Simulation summary

Task: estimate the r²SCAN+rVV10 result for beta-PdZn (#123).
Answer: signed spin polarisation of the current (majority +, minority −) 0.0 %, root-mean-square band velocity at EF 12.06 10⁵ m/s, minimum plasma frequency over all directions 6.42 eV, bulk resistivity times mean free path, ρ0λ 10.9 10⁻¹⁶ Ω m², best-axis ρλ product 7.2 10⁻¹⁶ Ω m² and ρλ figure of merit along the least favorable axis 14.5 10⁻¹⁶ Ω m²

Task: estimate the r²SCAN+rVV10 result for Na3Cl (#123).
Answer: signed spin polarisation of the current (majority +, minority −) 0.0 %, root-mean-square band velocity at EF 8.00 10⁵ m/s, minimum plasma frequency over all directions 1.45 eV, bulk resistivity times mean free path, ρ0λ 25.5 10⁻¹⁶ Ω m², best-axis ρλ product 18.0 10⁻¹⁶ Ω m² and ρλ figure of merit along the least favorable axis 153.4 10⁻¹⁶ Ω m²

Task: estimate the DFT-r2SCAN result for ZrRh (#62).
Answer: signed spin polarisation of the current (majority +, minority −) 0.0 %, minimum plasma frequency over all directions 2.80 eV, highest Drude plasma frequency along any direction 3.26 eV, bulk resistivity times mean free path, ρ0λ 22.6 10⁻¹⁶ Ω m², best-axis ρλ product 20.6 10⁻¹⁶ Ω m² and ρλ figure of merit along the least favorable axis 26.4 10⁻¹⁶ Ω m²

Q: What does DFT-r2SCAN give for Ti2Rh6B (#225)?
A: The signed spin polarisation of the current (majority +, minority −) is 0.0 %, the minimum plasma frequency over all directions is 4.57 eV, the highest Drude plasma frequency along any direction is 4.57 eV, the bulk resistivity times mean free path, ρ0λ is 11.0 10⁻¹⁶ Ω m², the best-axis ρλ product is 11.0 10⁻¹⁶ Ω m² and the ρλ figure of merit along the least favorable axis is 11.0 10⁻¹⁶ Ω m².

Task: estimate the DFT-r2SCAN result for Nb9S (Amm2).
Answer: signed spin polarisation of the current (majority +, minority −) 0.0 %, minimum plasma frequency over all directions 1.89 eV, highest Drude plasma frequency along any direction 5.89 eV, bulk resistivity times mean free path, ρ0λ 8.6 10⁻¹⁶ Ω m², ρλ product along the best axis 5.9 10⁻¹⁶ Ω m² and ρλ figure of merit along the least favorable axis 48.4 10⁻¹⁶ Ω m²

Q: What does r²SCAN+rVV10 give for Rb2Au3Zn3 (#156)?
A: The signed spin polarisation of the current (majority +, minority −) is 0.0 %, the root-mean-square band velocity at EF is 9.12 10⁵ m/s, the minimum plasma frequency over all directions is 1.69 eV, the bulk resistivity times mean free path, ρ0λ is 20.9 10⁻¹⁶ Ω m², the best-axis ρλ product is 15.0 10⁻¹⁶ Ω m² and the ρλ figure of merit along the least favorable axis is 97.1 10⁻¹⁶ Ω m².

Q: What does r²SCAN+rVV10 give for La3Ge2Cl3 (#12)?
A: The signed spin polarisation of the current (majority +, minority −) is 0.0 %, the root-mean-square band velocity at EF is 3.69 10⁵ m/s, the minimum plasma frequency over all directions is 0.72 eV, the bulk resistivity times mean free path, ρ0λ is 44.8 10⁻¹⁶ Ω m², the best-axis ρλ product is 30.8 10⁻¹⁶ Ω m² and the ρλ figure of merit along the least favorable axis is 321.2 10⁻¹⁶ Ω m².

Task: estimate the DFT-r2SCAN result for UOs2 (#227).
Answer: signed spin polarisation of the current (majority +, minority −) 5 %, minimum plasma frequency over all directions 2.68 eV, highest Drude plasma frequency along any direction 2.68 eV, bulk resistivity times mean free path, ρ0λ 15.6 10⁻¹⁶ Ω m², best-axis ρλ product 15.6 10⁻¹⁶ Ω m² and ρλ figure of merit along the least favorable axis 15.6 10⁻¹⁶ Ω m²

Task: estimate the r²SCAN+rVV10 result for Pr2Rh2Cd (P4/mbm).
Answer: signed spin polarisation of the current (majority +, minority −) 0.0 %, root-mean-square band velocity at EF 3.17 10⁵ m/s, minimum plasma frequency over all directions 2.18 eV, bulk resistivity times mean free path, ρ0λ 21.7 10⁻¹⁶ Ω m², best-axis ρλ product 13.3 10⁻¹⁶ Ω m² and ρλ figure of merit along the least favorable axis 31.6 10⁻¹⁶ Ω m²

Task: estimate the DFT-r2SCAN result for titanium(II) oxide (#221).
Answer: signed spin polarisation of the current (majority +, minority −) 7 %, minimum plasma frequency over all directions 3.78 eV, highest Drude plasma frequency along any direction 3.78 eV, bulk resistivity times mean free path, ρ0λ 12.6 10⁻¹⁶ Ω m², best-axis ρλ product 12.6 10⁻¹⁶ Ω m² and ρλ figure of merit along the least favorable axis 12.6 10⁻¹⁶ Ω m²

Task: estimate the r²SCAN+rVV10 result for SrAu2Ga5 (P4mm).
Answer: signed spin polarisation of the current (majority +, minority −) 0.0 %, root-mean-square band velocity at EF 8.48 10⁵ m/s, minimum plasma frequency over all directions 3.81 eV, bulk resistivity times mean free path, ρ0λ 14.2 10⁻¹⁶ Ω m², best-axis ρλ product 11.5 10⁻¹⁶ Ω m² and ρλ figure of merit along the least favorable axis 26.3 10⁻¹⁶ Ω m²

Q: What does r²SCAN+rVV10 give for PrPt2B2C (#139)?
A: The signed spin polarisation of the current (majority +, minority −) is 0.0 %, the root-mean-square band velocity at EF is 6.28 10⁵ m/s, the minimum plasma frequency over all directions is 5.06 eV, the bulk resistivity times mean free path, ρ0λ is 12.8 10⁻¹⁶ Ω m², the best-axis ρλ product is 11.7 10⁻¹⁶ Ω m² and the ρλ figure of merit along the least favorable axis is 13.5 10⁻¹⁶ Ω m².